Simulation summary

We ran HSE06 on a complex of a H interstitial and a Mg dopant on a Ga site in beta-Ga2O3 (charge +1, spin 1/2, on the Ga site with 6 O at a mean 2.00 Å, about C1 symmetry, nucleus: Mg with 6 O at 1.97 to 2.18 Å, part of the defect, 2.13 Å from the atom with the most spin) (remark: the isotropic part lacks core polarization) and found that its principal ²⁵Mg hyperfine value (smallest in size) is 1.61 MHz, its principal ²⁵Mg hyperfine value (middle in size) is 2.48 MHz and its principal ²⁵Mg hyperfine value (largest in size) is 2.49 MHz.

We ran CCSD(T)//ωB97X-D3(BJ) on the gas-phase dissociative ionization e⁻ + Ru(allyl)2 → Ru(allyl)⁺ + allyl + 2 e⁻ (remark: not checked against measurements; a large triples correction; a ground state's spin is unsure) and found that its thermochemical threshold energy at 0 K is 9.98 eV.

When CaNi2Si (space group P63/mmc) ((10-10) top surface, current along [-12-10], single crystal with fully diffuse surfaces) is calculated with r²SCAN + a Boltzmann size-effect model (remark: not checked against measurements; its bulk resistivity comes from a calculation that missed its lab check), the square-wire resistivity at 295 K (5 nm wide) is 20.6 μΩ cm, the square-wire resistivity at 295 K (10 nm wide) is 14.3 μΩ cm and the square-wire resistivity at 295 K (20 nm wide) is 11.2 μΩ cm.

We ran transition-state theory on r²SCAN+rVV10 on one Ne atom in Si4O5N2 (amorphous) (at one cell's bottleneck, in a ring of 7 Si, 2 N and 5 O atoms, centred 2.11 Å from the nearest atom of the undisturbed glass, closest contact Ne to N 2.31 Å) (remark: not checked against measurements; a learned potential made the glass; the barrier is only a lower bound for its path; the top is approximate, as no saddle converged; uncertain by an order of magnitude or more; a real film may be far more permeable) and found that its log10 of the permeability in mol/(m s Pa) (that cell's, dilute gas, 25 °C) is -30.4, its log10 of the permeability in mol/(m s Pa) (that cell's, dilute gas, 200 °C) is -24.3, its log10 of the permeability in mol/(m s Pa) (that cell's, dilute gas, 400 °C) is -21.2 and its log10 of the permeability in mol/(m s Pa) (that cell's, dilute gas, 900 °C) is -18.0.

We ran CCSD(T)//ωB97X-D3(BJ) on the gas-phase dissociative electron attachment e⁻ + GaMeI → GaI⁻ + CH3 (remark: not checked against measurements) and found that its thermochemical threshold energy at 0 K is 0.40 eV.

When the elementary step SiHI2* → SiI2* + H* over the silicon-terminated (021) facet of C49-phase TiSi2 (axis convention a < c < b) is calculated with rev-vdW-DF2 (remark: this method missed its lab check; the surface itself rearranges; a lower path, on which other bonds change too, may exist), the activation barrier from the adsorbed reactant is 0.56 eV.

When the Si–N bond-breaking reaction between OH⁻ and a cluster mimicking silicon nitride (Si(NH2)2F-NHSiH3) under aqueous conditions (3 further explicit waters, etchant at 1 mol/L, associative path) is calculated with ωB97M-V/SMD//B3LYP-D4 (remark: this method missed its lab check; the change with temperature is unreliable; ωB97M-V's Si-N barriers are far below those from measured etch rates), the Gibbs energy barrier at 80 °C (largest rise from the reactants or any minimum reached first) is 62.2 kJ/mol and the log10 of the Eyring rate per bond in s⁻¹ (80 °C, 1 mol/L of etchant) is 3.7.

When the reaction Si(CH3)(N(CH3)2)* → N(CH3)2* + SiCH3* on Mo(110) is calculated with harmonic transition-state theory on rev-vdW-DF2 (remark: this method missed its lab check on barriers), the log10 of the forward rate constant in s⁻¹ (200 °C) is 10.6, the log10 of the forward rate constant in s⁻¹ (300 °C) is 11.0, the log10 of the forward rate constant in s⁻¹ (400 °C) is 11.3 and the log10 of the backward rate constant in s⁻¹ (300 °C, per site at unit coverages) is 5.2.